First-principles data

[r2SCAN meta-GGA] monoclinic ZrO2 (space group P21/c), Hg on Zr's site, net spin 0 μB at charge 0 and 1 μB at charge -1, in a metastable form at charge 0 (remark: one charge is never the lowest (negative U)): ΔQ (0/-1) = 2.72 amu^½ Å, ΔR_max between charge states 0 and -1 = 0.19 angstrom
[ωB97M-V//ωB97X-D3(BJ)] removal of a neutral SiHCl2 fragment from Si2HCl5⁺ in vacuum to leave SiCl3⁺, parent molecule: pentachlorodisilane (remark: not checked against measurements): E_diss at 0 K = 1.37 eV
[DFT (PBEsol)] coherent interface of C54 TiSi2(001) with Al-terminated α-Al2O3(0001), interface built from 1 and 1 surface cells respectively, rotated 0.1° relative to each other, Al2O3 strain components 0.4% and -0.2%, shortest cell edge a and longest c (remark: the same calculation in r2SCAN missed its lab check; an idealized interface; a lower structure may exist; the interface was relaxed in a higher electronic state; its electronic or magnetic state is unsure): W_adh = 1.10 J m⁻², separation energy of the interface, with interfacial atoms staying on their original sides = 1.66 J m⁻²
[rev-vdW-DF2] (110) facet of CsCl-type RuSi, Ru/Si-terminated, with adsorbed CH3O, 0.97 nm² of surface per periodic cell: work function for an areal density of 1.0 adsorbates per nm² = 4.93 eV, mean Bader partial charge summed over each adsorbate, at 1.0 adsorbates per square nanometer = -0.81 e, work function for an areal density of 2.1 adsorbates per nm² = 4.37 eV, mean Bader partial charge summed over each adsorbate, at 2.1 adsorbates per square nanometer = -0.79 e, work function for an areal density of 4.1 adsorbates per nm² = 3.92 eV, mean Bader partial charge summed over each adsorbate, at 4.1 adsorbates per square nanometer = -0.79 e
[r²SCAN-D4//ωB97X-D3(BJ)] gaseous ZnMe(dmae), name: (2-dimethylaminoethoxo)(methyl)zinc (remark: not checked against measurements): vertical ionisation energy (VIE) = 8.18 eV, adiabatic ionization energy (rearranged cation) = 7.38 eV
[r²SCAN+rVV10] Sn(NMe2)4 adsorbed on bare C54-TiSi2(001), molecularly adsorbed at 0.64 per nm² (remark: not checked against measurements; partly dissociated, with a bond stretched by over 18%; the thin slab distorts; the surface is metastable, as it has a lower form; at best metastable, as a reacted form is lower in r2SCAN+rVV10): adsorption energy (negative if bound) = -3.55 eV
[r²SCAN ΔSCF] monoclinic HfO2(010) between TiN(001) electrodes, Ti atom (bonded to 1 O at 2.07 Å and 5 N at 2.08 to 2.14 Å; bonded to the added O; in the electrode's outer plane) at interstitial O (2.1 Å into the monoclinic HfO2(010) from the electrode's outer plane) in a stack (remark: atoms' shifts narrowly missed their lab check; one small model of the interface; the stack has a lower, rebuilt form; includes a wider rearrangement of the stack; atoms move off their sites): Ti 2p3/2 CEBE (zero at EF, scale calibrated to one measured line) = 455.40 eV, Ti 2p BE shift vs. the mean BE inside the defect-free electrode = 0.31 eV
[transition-state theory on r²SCAN-D4//PBE0-D3(BJ) with Lindemann falloff] gas-phase reaction Si(CH3)3(OH) → Si(CH3)2(O) + CH4 (remark: the same calculation in ωB97M-V missed its lab check on main-group rates): log10 k(T, p) in s⁻¹ for T = 300 °C, p = 100 Pa, bath gas N2 = -9.4
[r2SCAN meta-GGA] Ru-Al compound RuAl (space group Pm-3m), iron substitutional on aluminum: relaxation volume in a 216-site supercell = -1.1 Å³, shortest defect–Ru distance = 2.56 angstrom, Q_Bader(Fe), defect atom = 0.53 e, local magnetic moment of the Fe defect atom, positive when parallel to the cell's total moment = 2.78 Bohr magnetons
[r2SCAN meta-GGA] low-density non-crystalline InGaZnO4 (mass density 5.53 g/cm³), Ga atom (bonded to 4 O; 2.33 Å from the defect) at an O vacancy (charge +2; the missing O was bonded to 1 Ga and 2 Zn; nearest metals Zn at 2.3 Å, Ga at 2.3 Å, Ga at 3.0 Å, Zn at 3.2 Å and Ga at 3.8 Å) (remark: not checked against measurements; a learned potential made the glass; includes a lasting rearrangement of the glass; without the cell's charged background, about 0.2 eV higher per unit of positive charge; with the core hole its sign may differ): initial-state contribution to the Ga 1s binding energy shift from the average over Ga atoms in the defect-free film = 0.29 eV, initial-state ΔBE(Ga 1s) vs. the same atom without the defect = 0.44 eV
[r²SCAN + one-dimensional multiphonon theory with HSE06 coupling] Ge, substitutional copper dopant, total magnetization (μB): 1 for q = -2, 0 for q = -3 (remark: one charge would lose its carrier to a band; the carrier changes its orbital on the way; from an extrapolated curve; such values missed their lab check badly, and real capture can be far faster): direct MPE electron capture cross section at 300 K (initial charge -2) = 4.3e-21 cm²
[HSE06 + Boltzmann transport with a constant mean free path] Al-Ca compound Al4Ca (space group I4/mmm), DFT-r2SCAN optimised crystal structure (remark: not checked against measurements): orbital contribution to the transverse MR ratio (3-axis avg., B·λ = 100 T·nm) = 3.9 %, orbital contribution to the transverse MR ratio (3-axis avg., B·λ = 1000 T·nm) = 83 %, longitudinal orbital MR (three-axis average, field × mean free path = 100 T nm) = 2.1 %, longitudinal orbital MR (three-axis average, field × mean free path = 1000 T nm) = 27 %